First-principles data

1. Pb2Cd4Se3Te3 (Cm): r2SCAN-L directional harmonic mean hole mass ⟨1/m$_{h}$*⟩⁻¹ 0.790 m_0
2. tetragonal AgSc$_{4}$AlSe$_{8}$ (P$\bar{4}$2m), +1.2% axial strain in the [100] direction: SevenNet-l3i5 (machine-learned potential) average volume per atom 30.8 Å³ per atom
3. trigonal CsMgIrCl$_{6}$ (P312): PET-MAD-S 1.6 (machine-learned potential) softest optical mode frequency at q = 0 (negative if unstable) 47.50 cm-1
4. rhombohedral InMgSb (R3m), -2.4% isotropic strain within the (0001) plane: GGA-PBEsol computed band-gap energy 0.00 eV
5. trigonal RbLiAg$_{2}$Te$_{2}$ (P$\bar{3}$m1): DFT-LDA computed minimum direct energy gap 0.460 eV
6. tetragonal bismuth dioxide (P4$_{2}$/mnm), Imma input geometry: r2SCAN meta-GGA electronic density of states near the Fermi level (within about 0.4 eV) 0.340 states/eV per atom, E − E$_{rutile}$ -1.37 meV/atom
7. cubic Ti$_{3}$Ge (Pm$\bar{3}$n): SCAN R(589 nm) 58.29 %, 589 nm refractive index 2.335, optical constant k at λ = 589 nm 3.357, 193 nm refractive index 2.023, optical constant k at λ = 193 nm 2.527
8. trigonal Mn$_{2}$FeCoNi$_{2}$ (P3m1): SOGGA magnetic moment per atom 1.94 Bohr magnetons per atom
9. rhombohedral MgAlAsSe (R3m): GGA-PBEsol electron effective mass 0.12 m_0
10. NaAgCdSeS (P3m1), +3% uniaxial strain along [1-100]: HSE06 hybrid DFT computed minimum direct energy gap 0.643 eV
11. trigonal W$_{2}$MoSe$_{4}$Te$_{2}$ (P3m1): PBEsol+DMFT largest persistent d-electron local moment in the paramagnet 0.000 μB, max. instantaneous d moment 1.756 μB
12. tetragonal ZrNiPdSi$_{2}$ (I$\bar{4}$m2): HSE06 hybrid DFT softest optical mode frequency at q = 0 (negative if unstable) 106.5 cm-1
13. zincblende gallium nitride, -1.6% axial strain in the [110] direction: CAM-B3LYP computed band-gap energy 6.08 eV; vs observed: unstrained GaN (zincblende, F-43m): band gap 3.3 eV (0 K, direct)
14. tetragonal Ti$_{2}$TaSn (P4$_{2}$/mmc), -1% isotropic strain within the (001) plane: GGA-PBEsol computed band-gap energy 0.00 eV
15. tetragonal ZrCo$_{2}$Si$_{3}$ (I4/mmm): GGA-PBEsol E$_{form}$ -0.76 eV/atom
16. trigonal Ga$_{6}$NP$_{5}$ (P3m1), +1% biaxial strain parallel to (0001), zero out-of-plane strain: GGA-PBEsol energy difference ΔE with respect to the unstrained lattice 2.072 meV/atom, mean in-plane stress (negative in compression) 2.119 GPa
17. Ba3In2O6 (I4/mmm), -1.6% biaxial strain in the (001) plane: r2SCAN meta-GGA 589 nm refractive index 2.276, optical constant k at λ = 589 nm 0.023, 193 nm refractive index 2.402, optical constant k at λ = 193 nm 0.751
18. tetragonal Ni$_{3}$Pt$_{5}$Si$_{4}$ (I$\bar{4}$2m), 75% unlike-species pairs, I$\bar{4}$2m ordering: PBEsol+DMFT computed band-gap energy 0.00 eV
19. TaSn2S3Se3 (P3m1), on the lattice of TaPt2S3Se3: DFT-LDA electronic density of states near the Fermi level (within about 0.2 eV) 0.234 states/eV per atom
20. monoclinic Zn$_{2}$SnGeP$_{4}$ (C2), C2 ordering: GGA-PBEsol E$_{form}$ -0.19 eV/atom
21. post-aragonite calcium carbonate, at 6 GPa: DD-RSH-CAM computed minimum direct energy gap 8.797 eV
22. H5AsCl2 (Imm2): vdW-DF2 (remark: without LO-TO splitting) highest phonon wavenumber at q = 0 (without LO–TO splitting) 2120 cm-1
23. orthorhombic Sn$_{4}$CSi$_{3}$ (Amm2), -0.5% isotropic strain within the (001) plane: HSE06 hybrid DFT computed band-gap energy 0.00 eV
24. orthorhombic V$_{4}$Ru$_{8}$Ga$_{3}$Si (Pmmm), -2% axial strain in the [010] direction: r2SCAN meta-GGA average volume per atom 13.1 Å³ per atom
25. MnCo2Al (Fm-3m), -1.6% biaxial strain in the (110) plane: MACE-MPA-0 (machine-learned potential) average volume per atom 11.4 Å³ per atom
26. Ti3CrN2 (Imma): GGA-PBEsol average volume per atom 11.4 Å³ per atom
27. In3Al2As5 (C2/m): PET-OMat-S (machine-learned potential) softest optical mode frequency at q = 0 (negative if unstable) 38.46 cm-1
28. Sn3Mg2Se2Te3 (Immm), -0.75% biaxial strain in the (001) plane: HSE06 hybrid DFT computed minimum direct energy gap 0.704 eV, energy difference ΔE with respect to the unstrained lattice 1.010 meV/atom, mean in-plane stress (negative in compression) -0.769 GPa
29. YZrCo2 (P4/mmm): rev-vdW-DF2+U electronic density of states near the Fermi level (within about 0.2 eV) 0.803 states/eV per atom, average Fermi velocity 3.126 10⁵ m/s, electron spin polarization in an energy window around E$_{F}$ -9.14 %, largest on-site spin moment 0.556 μB
30. NbReTe4 (Pmmn): rev-vdW-DF2 average volume per atom 25.7 Å³ per atom
31. trigonal MgZn$_{5}$Se$_{2}$Te$_{4}$ (P3m1), +2.4% biaxial strain parallel to (0001), zero out-of-plane strain: DD-RSH-CAM computed minimum direct energy gap 1.852 eV
32. Cs2RhCl4IBr (I4mm, tetragonal): GGA-PBEsol magnetic moment per atom 0.11 Bohr magnetons per atom